{"formula": "interstitial O atom in the vicinity of the a-Al2O3/a-SiO2 interface", "case": "5.6 Å from interface 1 on the a-SiO2 side, q = +1: 1 O + 1 Si neighbours, q = -2: 2 Si neighbours", "xc": "HISS", "remark": "one site in one model; shallow levels aren't counted", "lowest-formation-energy charge state with the Fermi level at the valence band edge of amorphous Al2O3 [e]": 1, "equilibrium defect charge in the n-type limit, E_F = E_C of amorphous Al2O3 [e]": -2}